Calculated properties

Within HSE06 on r2SCAN geometries, GaP (F-43m) with Ge on 3.12% of the P sites (7.7×10²⁰ cm⁻³) (periodic array of neutral dopants, at the undoped r2SCAN lattice, no spin-orbit coupling) (remark: this method missed its lab check) is found to have a hole Drude effective mass of 0.452 m_0 and an unscreened plasma frequency of 1.53 eV.